[transition-state theory on PBE0-D3(BJ)] the gas-phase reaction Hf(NiPr2)(OMe)3 → HfH(OMe)3 + iPrN=CMe2 (remark: not checked against measurements; the saddle lies below the separated products): decadic logarithm of k∞ in s⁻¹ at a temperature of 200 °C = -5.8, decadic logarithm of k∞ in s⁻¹ at a temperature of 300 °C = -2.5, decadic logarithm of k∞ in s⁻¹ at a temperature of 400 °C = -0.1
[r²SCAN+rVV10] clean Ru(0001) surface, tetrakis(dimethylamido)hafnium adsorbed on a full inhibitor layer of CF3COOH (bound by CF3COOH → C2O2F3* + ½ H2; 6.3 per nm²), 1.57 nm² periodic slab model (remark: the adsorbed precursor is ionized, so this holds only at about one per cell): smallest separation between an H atom of the molecule and an F atom of an inhibitor = 2.43 Å, vertical distance of the precursor's Hf above the undisturbed layer's highest heavy atom = 3.5 Å, sum of the Bader net atomic charges over the adsorbed molecule = 0.44 e